Computed values

[vdW-DF-cx] Bi4Po3 [R-3m]: energy of formation = -0.12 eV per atom
[r2SCAN] TiMoB2O8 [I-4m2]: energy of formation = -2.52 eV per atom